{"formula": "Au3Zn", "sg": "I4/mmm", "xc": "r2SCAN meta-GGA", "density ρ [g/cm^3]": 16.34, "E_compound − E_competing phases [meV per atom]": 28, "cohesive energy [eV atom⁻¹]": 3.06, "density of states at the Fermi energy [per eV per atom]": 0.28}